{"compound": "the gas-phase dissociation SbH(NHMe)2⁺ → Sb(NHMe)2 + H⁺", "method": "ωB97M-V//ωB97X-D3(BJ)", "remark": "not checked against measurements", "dissociation energy at 0 K [eV]": 8.47}
{"compound": "rutile TiO2 with 1 Be for Ti and 1 W for Ti in 8 formula units", "system": "lowest arrangement found, stress-free, space group P1, the ideal rutile cell's axes a ≤ b", "method": "LDA", "remark": "the same calculation in PBEsol on the r2SCAN+rVV10 structure missed its lab check; the rutile cell is partly reconstructed", "optical dielectric constant ε_opt (E ∥ a)": 6.52, "optical dielectric constant along the b axis": 6.59, "optical-frequency dielectric constant for E ∥ c": 6.95}
{"compound": "amorphous Al₂O₃ with 7.2 OH per 100 Å² of surface", "system": "MoO2Cl2 adsorbed on a full inhibitor layer of tris(dimethylamino)(methyl)silane (bound by SiMe(NMe2)3 + H* → SiC5H15N2* + C2H7N; 1.8 per nm²), 1.11 nm² cell", "method": "transition-state theory on HSE06-D3(BJ)//r2SCAN+rVV10", "remark": "not checked against measurements; one patch of a glass that a learned potential made; the slab has a lower form; with estimated vibrations", "activation energy for molecular desorption from the Arrhenius equation at 400 °C [eV]": 1.22, "log10 k_des (k_des in s⁻¹) for desorption of the intact molecule at 250 °C": 6.2, "log10 k_des (k_des in s⁻¹) for desorption of the intact molecule at 400 °C": 8.9, "log10 k_des (k_des in s⁻¹) for desorption of the intact molecule at 550 °C": 10.5}
{"compound": "NbAs", "space_group": "I4₁md", "system": "free-standing [100] NW (diameter 0.81 nm), 10 atoms per repeat, as Nb5As5, 300 K, current along the wire", "method": "RPBE on rescaled r2SCAN geometries", "remark": "not checked against measurements; very sensitive to the Fermi level", "ballistic Landauer conductance [G₀]": 2.33, "area-specific ballistic conductance G_bal/A [×10¹⁵ S/m²]": 0.348, "per-area ballistic conductance ratio (G/A)/(G/A)_bulk": 6.50, "σ/σ_bulk in the constant relaxation time approximation with τ = τ_bulk": 6.85}
{"compound": "the gas-phase reaction FeCpMe(CO)2 → FeCpMe(CO) + CO", "method": "a collision-limit estimate on CCSD(T)//PBE0-D3(BJ)", "remark": "not checked against measurements; a large T1 diagnostic", "upper bound on log10(k∞/s⁻¹) at 200 °C": 0.7, "upper bound on log10(k∞/s⁻¹) at 300 °C": 4.0, "upper bound on log10(k∞/s⁻¹) at 400 °C": 6.2}
{"compound": "diamond (C)", "system": "(N_C + As_C) complex, in its lowest form at each charge", "method": "HSE06", "hydrostatic strain-induced shift in formation energy for charge state q = 0 at ΔV/V = -1.5% [meV]": 543, "hydrostatic strain-induced shift in formation energy for charge state q = 0 at ΔV/V = +1.5% [meV]": -531, "change in defect formation energy at -2% biaxial strain in the (001) plane, most favorable orientation, charge state 0 [meV]": 666, "change in defect formation energy at +2% biaxial strain in the (001) plane, most favorable orientation, charge state 0 [meV]": -1525, "formation enthalpy change of the defect in charge state 0 with uniaxial loading along [110] to -1% strain, preferred orientation [meV]": 78, "formation enthalpy change of the defect in charge state 0 with uniaxial loading along [110] to +1% strain, preferred orientation [meV]": -508}
{"compound": "a-In–Ga–Zn–O with cation ratio In:Ga:Zn = 1:4:1", "system": "O atom (bonded to 2 Ga and 1 Zn; 3.22 Å from the defect) at interstitial H (charge +1; as a hydroxyl; nearest metals In at 2.4 Å, Ga at 2.5 Å, Ga at 2.6 Å, Ga at 2.8 Å and Ga at 3.0 Å)", "method": "r²SCAN", "remark": "such values missed their lab check; a learned potential made the glass", "¹⁷O quadrupolar coupling constant C_Q [MHz]": 4.97, "quadrupole asymmetry parameter η": 0.39}
{"compound": "amorphous HfO₂ with 6.7 OH per 100 Å² of surface", "system": "reaction C3H9OSi* + H2O → C3H10OSi + OH* at a full inhibitor layer of (dimethylamino)trimethylsilane (bound by SiMe3(NMe2) + H* → SiC3H9* + C2H7N; 2.5 per nm²), 1.19 nm² cell, gas at 10 Pa", "method": "transition-state theory on rev-vdW-DF2//r2SCAN+rVV10", "remark": "r2SCAN+rVV10 missed its lab check on layers' densities and losses; one patch of a glass that a learned potential made", "Arrhenius activation energy at 250 °C, relative to the adsorbed state [eV]": 0.88, "log10 of the surface reaction rate constant relative to the adsorbed state, k in s⁻¹, T = 250 °C": 4.0, "log10(k_rev/s⁻¹) at 250 °C": 9.0, "Arrhenius-form activation energy for release of the gaseous product from the surface at 250 °C [eV]": 0.52, "log10 of the desorption rate constant of the gaseous product in s⁻¹ at 250 °C": 12.2, "log10 of the fraction of impinging molecules that react at 250 °C": -5.4}
{"compound": "gaseous ZrH(NHMe)3", "system": "name: hydridotris(methylamido)zirconium", "method": "r2SCAN-D4//ωB97X-D3(BJ)", "remark": "not checked against measurements", "vertical IP [eV]": 7.74, "ionization energy (adiabatic) [eV]": 7.42}
{"compound": "non-crystalline InGaZnO₄", "system": "Ga atom (bonded to 4 O; 3.22 Å from the defect) at interstitial H (charge -1; as H on metal; nearest metals Zn at 1.8 Å, In at 2.0 Å, Ga at 2.8 Å, Ga at 3.1 Å and In at 3.2 Å)", "method": "r²SCAN", "remark": "such values missed their lab check; a learned potential made the glass; usually not the lowest form at this charge", "quadrupole interaction constant C_Q of the ⁷¹Ga nucleus [MHz]": 18.7, "quadrupole asymmetry parameter η": 0.37}
{"compound": "Ru₂YSi₂", "space_group": "I4/mmm", "system": "r2SCAN structure", "method": "r2SCAN + Boltzmann transport with a constant mean free path", "remark": "not checked against measurements", "transverse ordinary magnetoresistance Δρ/ρ0 (three-axis mean, B × mean free path = 100 T·nm) [%]": 0.36, "transverse ordinary magnetoresistance Δρ/ρ0 (three-axis mean, B × mean free path = 1000 T·nm) [%]": 16, "orbital magnetoresistance with field parallel to current (average of three axes, B times mean free path = 100 T nm) [%]": 0.14, "orbital magnetoresistance with field parallel to current (average of three axes, B times mean free path = 1000 T nm) [%]": 6.4}
{"compound": "SiH₂F* -> SiHF* + H* on IrSi(011) with Si termination, in the b < a < c setting", "method": "harmonic transition-state theory on RPBE//rev-vdW-DF2", "remark": "no saddle, as the path falls straight to the products", "log₁₀ of the forward rate constant kf (s⁻¹) at 200 °C": 8.6, "log₁₀ of the forward rate constant kf (s⁻¹) at 300 °C": 9.2, "log₁₀ of the forward rate constant kf (s⁻¹) at 400 °C": 9.7, "log10 of the reverse rate constant in s⁻¹ at 300 °C, per site at unit coverages": 7.0}